We ran HSE06+BSE on the zinc lead fluoride ZnPbF6 [R-3] and found that its binding energy of the first direct exciton is 1.015 eV and its index of refraction n at a wavelength of 589 nm accounting for electron-hole attraction is 1.733.